Computed values

PBEsol (partly with r2SCAN force constants) + T-matrix and Boltzmann transport predicts that carbon-site scandium in 4H-SiC (4H structure, Sc relaxed to an interstitial-like position next to the vacant hexagonal carbon site, defect charge +1, excluding scattering by free carriers, mean over crystal directions) (remark: the same calculation in r2SCAN missed its lab check on dopants that give free carriers; the defect's scattering is probably a little low; from a small supercell, whose images affect the defect strongly) has a lattice thermal conductivity at 300 K for a defect concentration of 1 × 10¹⁷ cm⁻³ of 424 W/m-K, a 300 K lattice thermal conductivity at a defect density of 1E18 cm-3 of 409 W/m-K, a lattice thermal conductivity κl (300 K, 1e19 defects/cm³) of 321 W/m-K and a lattice thermal conductivity at 300 K for a defect concentration of 1 × 10²⁰ cm⁻³ of 164 W/m-K. HSE06 (partly with r2SCAN force constants) + T-matrix and Boltzmann transport gives an interstitial carbon atom in α-Al2O3 (defects of charge +4 at 1 × 10²⁰ cm⁻³, no scattering by free electrons or holes) (remark: the same calculation in r2SCAN missed its lab check on dopants that give free carriers; the defect's scattering is probably a little low) a κL (⊥ c, 300 K) of 27.5 W/m-K and a lattice thermal conductivity along the c axis at 300 K of 28.1 W/m-K.